First-principles data

r²SCAN+rVV10 predicts that IrGeAs [Pmn21] has a DOS(E_F) of 0.022 per eV per atom.